{"formula": "orthorhombic AlPd4Ac", "sg": "Cmmm", "xc": "r²SCAN", "3p orbital population per Al atom (occupied states)": 2.1, "occupied Al 3p band center relative to the Fermi level [eV]": -3.30}
{"formula": "C4H10Cl2FeN2", "sg": "C2/c", "xc": "r2SCAN+rVV10", "bulk elastic modulus [GPa]": 23}
{"formula": "trigonal MoUCrO6", "sg": "P-31c", "xc": "HSE06", "computed band gap [eV]": 1.70}
{"formula": "orthorhombic Al4CuRu3", "sg": "Pmmm", "xc": "r²SCAN", "computed band gap [eV]": 0.00}